Simulation summary

the gas-phase abstraction Pt(CH3)3Cp + O → Pt(CH2)(CH3)2Cp + OH was studied in PBE0-D3(BJ)//ωB97X-D3(BJ) (remark: the same calculation in ωB97M-V missed its lab check on transition metals' reaction enthalpies), where its ΔHr(T = 298 K) equals -20.1 kJ mol⁻¹.
Within transition-state theory on rev-vdW-DF2//r²SCAN+rVV10, the reaction O-H* + O-ZrBr3* → (O)2ZrBr2* + HBr (later ligand exchange; following O-H* + ZrBr4 → O-ZrBr3* + HBr; the grafted Zr is bonded to two O and one OH of the surface) on monoclinic ZrO2(-111) ALD starting surface with 4.5 bridging hydroxyls (OH) per nm² (lateral cell area of 1.33 nm²) (remark: r2SCAN+rVV10 missed its lab check on barriers; may be largely strain; the products lie above the transition state; the saddle may be that of another motion) is found to have a base-10 logarithm of the rate constant (s⁻¹) at 100 °C, with an intermediate as the initial state of -9.9, a base-10 logarithm of the rate constant (s⁻¹) at 200 °C, with an intermediate as the initial state of -5.0, a base-10 logarithm of the rate constant (s⁻¹) at 300 °C, with an intermediate as the initial state of -1.8 and a base-10 logarithm of the rate constant (s⁻¹) at 400 °C, with an intermediate as the initial state of 0.5.
Ag(La) in A-type La2O3 was studied in HSE06 hybrid DFT (remark: less sure for a partly filled d or f shell; r2SCAN misplaces the host's 4f levels; a lower state may be missing; the host's gap may be too narrow), where its charge-state transition level (2−/4−) referenced to the VBM equals 4.57 eV and its charge-state transition level (2−/4−) under the CBM equals 0.66 eV.
S on Si's site next to interstitial N in diamond cubic Si (Fd-3m) (charge 0, spin 1/2, about Cs symmetry, nucleus: S with 3 Si at 2.30 to 2.34 Å, part of the defect, 2.34 Å from the atom with the most spin) was studied in r²SCAN on HSE06 geometries (remark: the cell is far too small for this state; the isotropic part lacks core polarization), where its A_iso(³³S) equals 142 MHz and its ³³S anisotropic hf interaction constant b (A_parallel = a_iso + 2b) equals 3.02 MHz.
interstitial H near the interface of HfO2 on Ga-terminated GaAs(001) (5.4 Å into the GaAs from interface 2, the lower cation-terminated (001) face of GaAs against HfO2, bonded to 1 As + 1 Ga at charge +1, bonded to 1 Ga at charge -1, Fermi level at the VBM of GaAs, against H2 molecules) was studied in HSE06 hybrid DFT (remark: one site in one model; not checked against measurements), where its defect formation energy E_f for q = +1 equals 0.77 eV and its defect formation energy E_f for q = 0 equals 1.96 eV.
Within r²SCAN+rVV10, one Se atom on free-standing graphene with a divacancy whose 4 rim atoms each carry one H (remark: r2SCAN+rVV10 missed the one such barrier measured; the atom probably desorbs more easily than it passes) is found to have an Ea for sheet penetration from the landing site of 2.17 eV.
a single Sb adatom at an A step (with a square microfacet) of Al(111) was studied in transition-state theory on r²SCAN+rVV10 (remark: this method missed its lab check on barriers; the prefactor is assumed, and may be tenfold off), where its step-down rate per path via exchange with a step-edge atom at 25 °C equals 6900 s⁻¹, its step-down rate per path via exchange with a step-edge atom at 100 °C equals 350000 s⁻¹, its step-down rate per path via exchange with a step-edge atom at 250 °C equals 3.1e+07 s⁻¹ and its step-down rate per path via exchange with a step-edge atom at 400 °C equals 3.7e+08 s⁻¹.
Y on Hf's site next to a vacancy of O in HfZrO4 (Pc) (an ordered alloy, in its lowest form at each charge) was studied in r2SCAN meta-GGA (remark: the supercell may bias an open shell's anisotropy; not checked against measurements), where its biaxial strain coefficient of the formation energy, (001) plane, tensile strain positive, charge state q = 0 equals -63 meV/% and its ∂E_form/∂ε for [100] uniaxial loading with free lateral relaxation, tensile strain positive, charge 0 equals -19 meV/%.
A C atom (bonded to H and 2 C; one of 2 alike) of intact adsorbed thiophene on bare (-111) surface of monoclinic HfO2 (surface coverage 0.76 nm⁻²) was studied in r²SCAN ΔSCF on r²SCAN+rVV10 geometries (remark: its lab check passed, but had no case like this), where its C 1s core-level binding energy (CLBE, from the surface's pre-adsorption vacuum level, aligned to one measured peak) equals 290.30 eV.
An O atom (bonded to 1 In and 2 Ga; 3.46 Å from the defect) at interstitial H (charge -1; as a hydroxyl; nearest metals Ga at 2.3 Å, Ga at 2.7 Å, Ga at 2.7 Å, Ga at 2.7 Å and In at 2.8 Å) in amorphous In-Ga oxide (In:Ga = 1:5) was studied in r2SCAN meta-GGA (remark: not checked against measurements; a learned potential made the glass; metals trap two of the electrons, and in HSE06 such forms are almost never as stable as charge +1; includes a lasting rearrangement of the glass; without the cell's charged background, about 0.2 eV higher per unit of positive charge; with the core hole its sign may differ), where its initial-state O 1s core-level binding energy shift relative to the O average in the defect-free film equals -0.08 eV and its change in the atom's initial-state O 1s binding energy on introducing the defect equals 0.07 eV.
F on O's site next to interstitial H in MgO (Fm-3m) (charge 0, C3v symmetry, local vibrational mode: the 2nd highest of 2) was studied in RPBE at r²SCAN's lattice, where its mode frequency (harmonic) equals 1339 cm⁻¹.
An O vacancy (charge +1) in amorphous In-Ga oxide (In:Ga = 2:1) was studied in HSE06 on r²SCAN geometries (remark: not checked against measurements; a learned potential made the glass; such forms are almost never the stable ones; most sites may ionize in a larger cell; some sites aren't minima in HSE06; some sites ionize in HSE06), where its site-averaged root-mean-square width of the overall ESR hyperfine envelope from In, Ga and H nuclei (17 sites) equals 212.7 mT, its lowest root-mean-square width of the overall ESR hyperfine envelope from In, Ga and H nuclei among 17 sites equals 65.9 mT, its largest overall EPR linewidth (standard deviation) from In, Ga and H hyperfine interactions across 17 sites equals 453.1 mT and its 1σ spread over 17 sites in the rms width of the full EPR spectrum due to In, Ga and H hyperfine splittings equals 113.9 mT.
Within r²SCAN+rVV10//rev-vdW-DF2, the elementary step SiHBr3* → SiBr3* + H* on the Si-terminated ZrSi2(021) surface, axes c < a < b (remark: not checked against measurements) is found to have a surface reaction energy ΔE, each adsorbate in its own cell of -1.50 eV.
Within ωB97M-V/SMD//B3LYP-D4, the Si-Si bond oxidation of SiH3-SiH3 (silicon cluster model) by HO2⁻ in aqueous solution (2 extra explicit H2O, [etchant] = 1 M, multistep oxidation pathway) (remark: this method missed its lab check) is found to have a ΔG of the reactant complex vs. separated reactants (25 °C) of 28.8 kJ mol⁻¹, a relative Gibbs energy of TS1 (Si-O formation, 25 °C, separated reactants taken as zero) of 29.7 kJ mol⁻¹, a Gibbs free energy of the intermediate (bond intact) relative to the separated reactants at 25 °C of 27.1 kJ mol⁻¹, a Gibbs energy at 25 °C of the 2nd TS (forming bond Si–O, breaking bonds Si–Si and O–O) minus that of the separated reactants of 57.2 kJ mol⁻¹ and a ΔG(separated reactants → product complex) at 25 °C of -496.4 kJ mol⁻¹.
The (Cd(Ga) + Ga(i)) complex in gallium nitride (GaN) (charge +1, spin 1/2, about Cs symmetry, nucleus: N with 4 Ga at 1.93 to 1.99 Å, 1.93 Å from the atom with the most spin) was studied in r²SCAN on HSE06 geometries (remark: this charge is never the stable one), where its quadrupolar coupling constant CQ for nitrogen-14 equals -1.45 MHz and its Voronoi atomic spin population ρ equals 0.078 electrons.
Within r²SCAN on r²SCAN+rVV10 geometries, an N atom (in C6H18N3Ti; bonded to 2 C and Ti) of the adsorbed product of the step Ti(NMe2)4 → Ti(NMe2)3* + NMe2* on bare Pd(111) (coverage 0.95 per nm²) (remark: the product may have lower forms) is found to have a N Bader charge (ground state) of -1.25 e, a Bader charge on N in the core-hole state, including the charge of the hole of -1.18 e and a core-hole-induced increase in the adsorbate's Bader electron count (overestimates CT) of 0.73.
An O atom (bonded to 2 Ga and 1 Zn; 3.65 Å from the defect) at an O vacancy holding two H (charge +2; as one H on metal and a hydroxyl; the missing O was bonded to 1 In, 1 Ga and 1 Zn; nearest metals Ga at 2.1 Å, Zn at 2.2 Å, In at 2.7 Å, Ga at 2.8 Å and Zn at 3.1 Å) in amorphous In-Ga-Zn oxide (In:Ga:Zn = 1:4:1) was studied in r2SCAN meta-GGA (remark: not checked against measurements; a learned potential made the glass; without the cell's charged background, about 0.2 eV higher per unit of positive charge; with the core hole its sign may differ), where its initial-state O 1s core-level binding energy shift relative to the O average in the defect-free film equals 0.13 eV and its change in the atom's initial-state O 1s binding energy on introducing the defect equals 0.05 eV.
Within r2SCAN meta-GGA, Mn(Zr) in Zr (P63/mmc, #194) is found to have a magnetic moment on the Mn atom of 4.05 μB, a defect relaxation volume of -7.8 Å³ and a shortest manganese-zirconium distance of 3.13 Å.
Within rev-vdW-DF2, the band of the C-H stretch of CH bonded to two C and Ru (5 modes per cell) at the reacting site before the step O-Ru(C5H5)* + H2O → O-Ru(OH)* + CpH (earlier: RuCp2 binds at O-H and loses Cp as CpH) on (101)-oriented alpha-cristobalite SiO2 with 4.9 Q3 Si-OH surface sites per nm² (A_cell = 1.6 nm²) (remark: such values missed their lab check in r2SCAN+rVV10) is found to have an intensity-weighted centroid of the harmonic frequencies of 3124 cm⁻¹.
Within HSE06 on r²SCAN geometries, a Ga atom (bonded to 4 O; 3.97 Å from the defect) at an O vacancy holding one H (charge +1; as H on metal; the missing O was bonded to 3 Ga; nearest metals Ga at 1.8 Å, Ga at 2.2 Å, Ga at 2.3 Å, Ga at 3.1 Å and Ga at 3.6 Å) in amorphous Ga2O3 (remark: such values missed their lab check; a learned potential made the glass) is found to have a quadrupole interaction constant C_Q of the ⁷¹Ga nucleus of 23.0 MHz.
Within r2SCAN meta-GGA, cleavage on the (111) plane of MgAl2O4 (Fd-3m) (spinel structure, cut between atomic planes 0.58 Å apart, with Mg outermost on one side and Al on the other) is found to have an energy per unit area to pull the two half-crystals rigidly apart by 1.4 Å of 5.521 J/m², an energy per unit area to pull the two half-crystals rigidly apart by 1.9 Å of 6.427 J/m², an energy per unit area to pull the two half-crystals rigidly apart by 2.6 Å of 6.806 J/m² and an energy per unit area to pull the two half-crystals rigidly apart by 3.6 Å of 6.953 J/m².
Within PBEsol on r²SCAN geometries, interstitial V in Ti3SiC2 (P63/mmc) (remark: not checked against measurements) is found to have a solution energy of V relative to bulk V of 2.09 eV.
Within PBEsol ΔSCF on r²SCAN+rVV10 geometries, an N atom (in C8H24N4Ta; bonded to 2 C and Ta; one of 4 alike) of the adsorbed product of the step O-H* + Ta(NMe2)5 → O-Ta(NMe2)4* + HNMe2 on Ge(100)-2×1 surface saturated with H–Ge–Ge–OH dimers, all oriented the same way within a row (surface coverage 0.78 nm⁻²) (remark: not checked against measurements; the product may have lower forms) is found to have a ΔBE(N 1s) referenced to N with 2 C neighbors and one Ta neighbor in gaseous Ta(NMe2)5, 5-atom average of -0.42 eV.
Within PBEsol on rescaled r²SCAN geometries, interstitial H (H(i)) diffusion in tantalum nitride (Ta5N6) (P63/mcm, #193) (remark: not checked against measurements; the real crystal is probably full of vacancies, unlike this ideal one) is found to have a migration energy for three-dimensional diffusion excluding zero-point energy of 2.61 eV and a ZPE-corrected 3D migration barrier (ZPE from r2SCAN) of 2.56 eV.